Computed values

At the r²SCAN level, a strontium dopant on a potassium site in elpasolite K₂LiAlH₆ (substitution level 1/8) (remark: doubtful) shows a ΔE_sub of 0.4 eV.
At the PET-MAD-S 1.6 (machine-learned potential) level, IrRhSn in Pnma shows a formation energy of -0.2 eV atom⁻¹.
At the GGA-PBEsol level, a neutral sulfur vacancy defect in hexagonal Zr₂S (zirconium sulfide) in P6₃/mmc (in the sulfur-rich limit, using a cell of 24 atoms) shows an energy of formation of 4.4 eV.
According to DFT-LDA, orthorhombic K₄Ag₂SbBi in Amm2 has a formation energy of -0.4 eV atom⁻¹.
At the TASK level, a neutral sulfur-on-selenium antisite (site 5 of 5) in a sheet of TiSn₄S₅Se₅ (30-atom supercell) (remark: doubtful) shows a CBM depth below vacuum of 5.5 eV.
At the WC level, a (010) slab of orthorhombic Ca₂MgS₃ (calcium magnesium sulfide) in Immm (slab thickness = 13.8 Å) shows an ionization energy of 4.8 eV.
At the DFT-LDA level, monoclinic Be₂Ge₂PSbAs₂ in C2 (remark: doubtful: the gap is so narrow that the bands may be inverted) shows an orientationally averaged effective hole mass (harmonic average) of 0.154 m_0.
At the r²SCAN level, PbSnSSe in Cm shows a computed widest band gap in the vicinity of the Fermi level of 0.406 eV and a computed energy gap between occupied and unoccupied states of 0.406 eV.